Simulation summary

Calculations on N2H4* → 2 NH2* on F-precovered Mo(110) (10.7 F/nm²) (1.12 nm² cell) with harmonic transition-state theory on rev-vdW-DF2 (remark: this method missed its lab check on clean surfaces' barriers; the layer has a lower arrangement that the search missed) yield a log10 of the forward rate constant in s⁻¹ at 200 °C of 7.1, a log10 of the forward rate constant in s⁻¹ at 300 °C of 8.2, a log10 of the forward rate constant in s⁻¹ at 400 °C of 9.0 and a log10 of the reverse rate constant in s⁻¹ at 300 °C, per site at unit coverages of -10.7. Calculations on the reaction of a surface-bound acac ligand with one O adatom yielding surface-bound CH3C(O)CHC(CH2)O and OH on the (0001) face of Ru (acac: acetylacetonate) with harmonic transition-state theory on rev-vdW-DF2 (remark: this method missed its lab check on barriers) yield a log10 k_fwd (s⁻¹ per site, unit coverages) at 200 °C of 1.2, a log10 k_fwd (s⁻¹ per site, unit coverages) at 300 °C of 3.3, a log10 k_fwd (s⁻¹ per site, unit coverages) at 400 °C of 4.8 and a log10 of the reverse rate constant in s⁻¹ at 300 °C, per site at unit coverages of 4.2.